r2SCAN predicts that a Zr_Sb[0] center in Zr6IrSb2 (zirconium iridium antimonide) (P31m, trigonal) (27-atom cell) has a density of states N(E) averaged over approximately E_F ± 0.4 eV of 0.847 states/eV per atom.
LDA gives U2PN2 (P-3m1) a density of states N(E) averaged over approximately E_F ± 0.4 eV of 1.840 states/eV per atom, a DOS spin polarization near E_F of 20.86 % and a largest single-site spin moment (m_max) of 0.427 Bohr magnetons. When it is measured, the ordered moment is 1.7 μB (for U, 4.2 K).